compound & symmetry & method & remark & energy relative to the composition-weighted average of AsP3 and SbP3 in their R3m forms [meV atom⁻¹] \\
\hline
SbAsP6 & Pm & RPA@r2SCAN & doubtful: it includes the strain energy of another functional's geometry & 4.451 \\